DFT results

Within DFT (PBEsol), PtSb5Ti10 (I422) is found to have a near-Fermi-level density of states (DOS, window half-width ≈ 0.4 eV) of 0.936 states/eV per atom.
Neutral interstitial O in AlIn6P5Sb2 (P1) (28-atom supercell, elemental reference states) was studied in HSE06 hybrid DFT (remark: doubtful: it includes the strain energy of another functional's geometry), where its ΔE_f equals -2.6 eV.
Within MS-B86bl, L12 Rh3V is found to have a near-Fermi-level density of states (DOS, window half-width ≈ 0.4 eV) of 0.632 states/eV per atom.
Within r2SCAN+rVV10, the (11-20) facet of BaO6PtRu (P312) (5.3 Å thick) is found to have a highest spin magnetic moment among all atomic sites of 0.823 Bohr magnetons.
The (11-20) facet of Ag2PdSn (P-6m2) (7.5 Å thick) was studied in r2SCAN+SOC (remark: doubtful: it includes the strain energy of another functional's geometry), where its surface energy γ equals 0.6 J/m².
The (001) surface of LaZrCu (Cmcm) (9.9 Å film) was studied in r2SCAN meta-GGA, where its WF equals 3.4 eV.
Within r2SCAN+SOC, HfZrCSi (P4/mmm) is found to have a near-Fermi-level density of states (DOS, window half-width ≈ 0.2 eV) of 0.154 states/eV per atom and a mean Fermi velocity ⟨v_F⟩ of 4.560 10⁵ m/s.
Within HSE06 hybrid DFT, the (1 0 0) facet of IrPdSnZn (I-4m2) (12.4 Å thick) is found to have a near-Fermi-level density of states (DOS, window half-width ≈ 0.2 eV) of 0.289 states/eV per atom.
Within DFT (PBEsol), the (0 1 0) facet of CoHfNbSi2 (C2/m) (5.7 Å thick) is found to have a near-Fermi-level density of states (DOS, window half-width ≈ 0.2 eV) of 0.887 states/eV per atom.
Ti2MoSb (P4/mmm) was studied in optB88-vdW, where its near-Fermi-level density of states (DOS, window half-width ≈ 0.2 eV) equals 0.855 states/eV per atom and its mean Fermi velocity ⟨v_F⟩ equals 2.991 10⁵ m/s.
orthorhombic GaLaO3 (Pnma) was studied in HSE06 hybrid DFT, where its calculated widest DOS gap near the Fermi level E_F equals 5.454 eV and its calculated energy gap between occupied and unoccupied states equals 5.454 eV. In the lab, GaLaO3 (Pnma) shows a band gap of 4.4 eV (orthorhombic perovskite).
Cd substituting for In (site 1 of 3) in Sr5In3 (Fmmm) (1 in 12) was studied in r2SCAN meta-GGA, where its near-Fermi-level density of states (DOS, window half-width ≈ 0.4 eV) equals 1.000 states/eV per atom.
The (11-20) facet of AsHgSb (R3m) (9.7 Å thick) was studied in HSE06 hybrid DFT, where its VBM depth below vacuum equals 4.4 eV.
The (11-20) facet of MgOSc2 (R3m) (4.8 Å thick) was studied in DFT-LDA (remark: doubtful: it includes the strain energy of another functional's geometry), where its surface energy γ equals 1.4 J/m².
Within BLYP, a neutral Sc antisite on the Au site in Au2CuSc3Zn3 (P31m) (supercell of 27 atoms) is found to have a near-Fermi-level density of states (DOS, window half-width ≈ 0.4 eV) of 0.736 states/eV per atom.
Ca-site La in Ca2P3Rh7Sc (I-4m2) (1 out of 4) was studied in DFT (PBEsol), where its near-Fermi-level density of states (DOS, window half-width ≈ 0.4 eV) equals 0.621 states/eV per atom.
Within DFT (PBEsol), the (0 1 0) facet of Hf2N6Sc3Zr (C2/m) (4.8 Å thick) is found to have a WF of 2.9 eV.
A neutral Ga vacancy (4-fold site) in Ga2B5P6Sb (R3m) (42-atom cell) was studied in r2SCAN meta-GGA, where its average outward relaxation of the first-neighbor shell around the defect equals -0.256 angstrom and its greatest distance moved by any host atom equals 0.349 angstrom.
A neutral Al antisite on the Mg site (6-fold site) in Al3GaMg2O8 (R3m) (56-atom supercell, elemental reference states) was studied in r2SCAN+D3(BJ)-ATM, where its ΔE_f equals 1.2 eV.
Mn2Os2TaV3 (I4mm) was studied in MS-PBEl, where its calculated VBM–CBM gap equals 0.0 eV.
The (11-20) facet of CoNi3Pt2 (P3m1) (5.3 Å thick) was studied in HSE06 hybrid DFT, where its WF equals 4.5 eV.
Within r2SCAN+D3(BJ), the (0 0 1) facet of Ag5Sc6Sn (Immm) (21.7 Å thick) is found to have a near-Fermi-level density of states (DOS, window half-width ≈ 0.2 eV) of 0.820 states/eV per atom.
The (1 0 0) facet of GeIn4S3 (I4/mmm) (5.6 Å thick) was studied in BEEF-vdW, where its WF equals 4.7 eV.
A neutral N monovacancy (next to 2 Ta) in La2N3OTa (Immm) (supercell of 35 atoms) was studied in DD-r2SCANH, where its calculated widest DOS gap near the Fermi level E_F equals 1.359 eV and its calculated energy gap between occupied and unoccupied states equals 0.000 eV.
Within HSE06 hybrid DFT, the (1 0 1) facet of Ca4InSb (P4/mmm) (4.3 Å thick) (remark: doubtful: this k-mesh is coarse for a metal) is found to have a VBM depth below vacuum of 2.5 eV.
Within r2SCAN meta-GGA, a (11-20)-oriented slab of As2MgSn2 (thickness t ≈ 8 Å (ordered-cell indices), Pb substitution at the outermost Sn sites) is found to have an electron affinity of 4.2 eV.
Within SevenNet-l3i5 (machine-learned potential), Fe3Co (P4/nmm) (remark: without LO-TO splitting) is found to have a highest-frequency Γ mode without LO–TO splitting of 281 cm^-1.
AsCd6S2Se5Zn2 (Pm) (closely spaced impurity pair) was studied in PBEsol0, where its calculated energy gap between occupied and unoccupied states equals 0.000 eV.
Within TM, SrCrNiP2 (F222) is found to have a near-Fermi-level density of states (DOS, window half-width ≈ 0.4 eV) of 0.655 states/eV per atom.
Within DFT (PBEsol), a neutral C monovacancy (next to 3 Ta and 3 W) in C5Hf2Ta2W (R-3m) (supercell of 40 atoms) is found to have a near-Fermi-level density of states (DOS, window half-width ≈ 0.4 eV) of 0.279 states/eV per atom.
The (110) surface of ScRuNiZn (F-43m) (4.3 Å film) was studied in r2SCAN meta-GGA, where its mean nearest-neighbour distance equals 2.485 angstrom, its film thickness t from the outermost nuclear positions equals 2.877 angstrom and its shortest interatomic distance equals 2.463 angstrom.
The (1 0 0) facet of PRuSr (P4/nmm) (8.0 Å thick) was studied in DFT (PBEsol), where its WF equals 3.4 eV.